PBEsol run on KH (space group Fm-3m) finished: longitudinal speed of sound in a polycrystal = 4.462 km/s, transverse speed of sound in a polycrystal = 2.724 km/s, elastic Debye temperature = 321.3 K
HSE06 run on Na₂ZnPH(100) slab (space group P2₁/m, #11), 17.9 Å film finished: computed smallest direct gap = 1.653 eV
PBEsol run on SrTeO4 (space group C2/c) finished: mean electron mass = 0.41 electron masses
r2SCAN+SOC run on TiPd₂In(101̄0) slab (space group P6₃/mmc, #194), 11.4 Å film finished: work function = 4.47 eV
PBEsol run on cubic diamond (C), neutral H in an interstitial position, 54-atom cell (remark: doubtful) finished: net spin moment of the cell = 0.312 μB, largest spin moment on one atom = 0.088 μB
HISS run on SrPdPO₅ (space group C2/c, #15), Pd-site Ir, 1 in 4 finished: density of states within about 0.4 eV of the Fermi level = 0.001 states/eV per atom, net spin moment of the cell = 1 μB, largest spin moment on one atom = 0.357 μB
LDA run on MnNiZn₃Cd₃ (space group Amm2, #38) finished: density of states within about 0.4 eV of the Fermi level = 0.441 states/eV per atom, spin polarisation near the Fermi level = -19.23 %, largest spin moment on one atom = 3.219 μB
r2SCAN run on CuZr₂Sb₃ (space group P4̄m2, #115), neutral Sb vacancy (8-fold site), 24-atom cell, from the pure elements finished: defect formation energy = 3.32 eV
HSE06 run on PdAuSb₂(101̄0) slab (space group P3̄m1, #164), 11.1 Å film (remark: doubtful) finished: density of states within about 0.2 eV of the Fermi level = 0.365 states/eV per atom
PBEsol run on Mg₂MnNi₃(101̄0) slab (space group P6₃/mmc, #194), 8.4 Å film finished: mean distance to the nearest neighbour = 2.469 Å, distance between the film's outermost nuclei = 7.025 Å, shortest distance between two atoms = 2.300 Å
HISS run on Ba2LaRuS3O3 (space group Fmm2) finished: computed band gap = 1.13 eV
HSEsol run on PdAgSn2, (11-20) film, about 10 Å thick, with Bi for the outermost Sn finished: work function = 4.45 eV